compound, symmetry, system, method, remark, result
ordered Zr0.5Ti0.5Si2, No. 2, strained +1.5% in shear between [100] and [010], vdW-DF3-opt2, -, calculated band gap 0.00 eV
Zr6GeP2, No. 189, -, SevenNet-0 (machine-learned potential), -, elastic stiffness c44 52.64 GPa; Poisson's ratio (Voigt–Reuss–Hill average) 0.352; longitudinal wave velocity of the polycrystalline aggregate 5.424 km/s; aggregate shear-wave velocity VS 2.593 km/s; ΘD (elastic) 323.1 K
Zr3Nb2C4, No. 12, -, PET-MAD-S 1.6 (machine-learned potential), -, bulk modulus B 193 GPa
Sn8S5SeTe2, P2/m, on the lattice of Pb8S5SeTe2, PBEsol, -, calculated band gap 0.00 eV
tin(IV) fluoride (SnF4), No. 15, -, r2SCAN+D3(BJ), -, orientationally averaged effective hole mass (harmonic average) 1.686 m_e
Hf4AlC3, No. 194, -, LDA (VWN), -, calculated band gap 0.00 eV
Sc3CoAg2, Cmmm, -1.2% biaxial strain in the (001) plane, HSE06, -, electronic DOS in a window of about ±0.4 eV centered on the Fermi energy 0.542 states/eV per atom; strain energy 2.006 meV per atom; mean in-plane normal stress in the tension-positive convention -1.245 GPa
Li2NbVS4, No. 187, cell parameters taken from Li2NbVSe4, r²SCAN, -, elastic stiffness c44 22.28 GPa; Poisson's ratio (Voigt–Reuss–Hill average) 0.167; longitudinal wave velocity of the polycrystalline aggregate 5.218 km/s; aggregate shear-wave velocity VS 3.298 km/s; ΘD (elastic) 414.7 K
Mg3BN3, P4/mmm, +1.5% uniaxial strain along [001], HSE06, -, calculated min. direct gap 1.714 eV; strain energy 1.932 meV per atom; uniaxial tensile stress (negative in compression) 4.012 GPa
TiNi2Zn, No. 123, -, rVV10, -, bulk modulus B 144 GPa
Sn5Se6, R-3m, -, r2SCAN+rVV10, -, ΔEf -0.42 eV per atom
Cs2MnF5, No. 123, -, rSCAN, not the ground state; doubtful: it includes the strain energy of another functional's geometry, ΔEf -3.03 eV per atom